Crystal & Case & Method & Zn–C distance to the 4 nearest C neighbors [Å] & Spring constant along the Zn–C axis for each of the 4 nearest C atoms [eV/Å²] \\
\hline
4H-carborundum & Zn_Si, 4H polytype, hexagonal (h) Si site, charge -2 & r²SCAN & 2.03 & 6.5 \\